{"compound": "PdPtSiGe", "space_group": "Pmc21", "method": "DFT-PBEsol", "density of states within about 0.4 eV of the Fermi level [states/eV per atom]": 0.273, "energy of mixing from PdPtGe2 and PdPtSi2 in the Pmc21 structure [meV/atom]": 6.208}
{"compound": "WTiSi2", "space_group": "P-6m2", "system": "Ga substituting for Si, 12.5% Ga", "method": "DFT-r2SCAN", "density of states within about 0.4 eV of the Fermi level [states/eV per atom]": 0.508}
{"compound": "Si2CGe", "space_group": "Pmm2", "system": "P substituting for Si (next to 4 Ge), 12.5% P", "method": "revTPSS", "density of states within about 0.4 eV of the Fermi level [states/eV per atom]": 0.208}
{"compound": "TiTaSi2", "space_group": "R-3m, No. 166", "system": "zirconium on the tantalum site, Zr doping level: 14.3%", "method": "DFT-r2SCAN", "density of states within about 0.4 eV of the Fermi level [states/eV per atom]": 0.496}